Computed values

[DFT (r2SCAN)] CrBAsO [Pmc21]: field gradient Vzz (O) = -7.91 ×10²¹ V/m², field gradient's asymmetry (O) = 1, quadrupole coupling size (O) = 4.90 MHz, highest NQR line (O) = 1.30 MHz
[DFT (r2SCAN)] BaTh(PO4)2 [C2, No. 5]: field gradient Vzz (Ba) = -10.7 ×10²¹ V/m², field gradient's asymmetry (Ba) = 0.01, quadrupole coupling size (Ba) = 61.3 MHz, highest NQR line (Ba) = 30.7 MHz, field gradient Vzz (Th) = -42.1 ×10²¹ V/m², field gradient's asymmetry (Th) = 0.11
[DFT (r2SCAN)] Ag2GeTeO6 [P-31c]: field gradient Vzz (Te) = 3.35 ×10²¹ V/m², field gradient's asymmetry (Te) = 0.00, field gradient Vzz (O) = 10.1 ×10²¹ V/m², field gradient's asymmetry (O) = 0.99, quadrupole coupling size (O) = 6.26 MHz, highest NQR line (O) = 1.66 MHz
[r²SCAN+rVV10] Na4Sb3AsSe8 [R-3m]: field gradient Vzz (Sb) = 1.43 ×10²¹ V/m², field gradient's asymmetry (Sb) = 0.66, quadrupole coupling size (Sb) = 18.7 MHz, highest NQR line (Sb) = 5.24 MHz, field gradient Vzz (As) = 0.51 ×10²¹ V/m², field gradient's asymmetry (As) = 0.00
[DFT (r2SCAN)] SrIn3Ga [I4mm]: field gradient Vzz (Sr) = 1.47 ×10²¹ V/m², field gradient's asymmetry (Sr) = 0.00, quadrupole coupling size (Sr) = 10.8 MHz, highest NQR line (Sr) = 1.81 MHz, field gradient Vzz (Ga) = -2.04 ×10²¹ V/m², field gradient's asymmetry (Ga) = 0.00
[r²SCAN+U] LaTi6O12 [Cm]: field gradient Vzz (La) = 27.5 ×10²¹ V/m², field gradient's asymmetry (La) = 0.08, quadrupole coupling size (La) = 137 MHz, highest NQR line (La) = 29.3 MHz
[r²SCAN+rVV10] KEuZnTe3 [Cmcm, No. 63]: field gradient Vzz (K) = -0.28 ×10²¹ V/m², field gradient's asymmetry (K) = 0.29, quadrupole coupling size (K) = 0.402 MHz, highest NQR line (K) = 0.204 MHz, field gradient Vzz (Eu) = -1.00 ×10²¹ V/m², field gradient's asymmetry (Eu) = 0.46
[DFT (r2SCAN)] Rb3Nb(O2)4 [I-42m]: field gradient Vzz (Nb) = -13.3 ×10²¹ V/m², field gradient's asymmetry (Nb) = 0.00, quadrupole coupling size (Nb) = 103 MHz, highest NQR line (Nb) = 17.2 MHz